DFT results

F1 H5 Li6 (space group C2/m) was studied in optB88-vdW (remark: doubtful: it includes the strain energy of another functional's geometry), where its alloy formation enthalpy from the Fm-3m parent compounds LiF and LiH equals 10.95 meV atom⁻¹.